Simulation summary

AgV2O6 (Pbcn, #60) | r2SCAN+U | atomic volume 10.9 Å³ per atom
Ca3MgO4 (I-43m) | r²SCAN | E_f -3.09 eV per atom